Simulation summary

Co2MnO5(OH) (Pmn21), (011) face | DFT-r2SCAN | surface formation energy: 1.12 J/m2